Calculated properties

Calculations on a (100) film of Fe3Pt (about 7 Å thick, with Mn for the outermost Fe) with PBEsol yield a computed electronic band gap of 0.00 eV.
Calculations on the (100) surface of Ti5In2Bi (I4/mmm, tetragonal) (8.4 Å film) with HSE06 yield a computed electronic band gap of 0.00 eV.